Calculated properties

Sr-doped, O-deficient tetragonal ZrO₂ (P42/nmc) with Sr on 3.12% of cation sites and compensating vacancies on 1.56% of O sites, coherent with the (111) plane of the polar phase at 0% biaxial strain, in its own most stable orientation, one SQS supercell (Zr₃₁SrO₆₃)
functional: r2SCAN+rVV10
average effective coordination number of Sr: 7.4
average length of bonds to Sr: 2.476 angstrom
average effective coordination number of Zr: 6.6
average length of bonds to Zr: 2.151 angstrom
average effective coordination number of O: 3.3
average length of bonds to O: 2.154 angstrom

Sr-doped m-Hf₀.₅Zr₀.₅O₂ (P21/c), 3.12 cat% Sr, with 1.56% compensating O vacancies, coherent with the (111) plane of the polar phase at +1% biaxial strain, in its own most stable orientation, one SQS supercell (Zr₁₆Hf₁₅SrO₆₃)
functional: r2SCAN+rVV10
average effective coordination number of Sr: 5.8
average length of bonds to Sr: 2.413 angstrom
average effective coordination number of Hf: 6.6
average length of bonds to Hf: 2.118 angstrom
average effective coordination number of Zr: 6.5
average length of bonds to Zr: 2.131 angstrom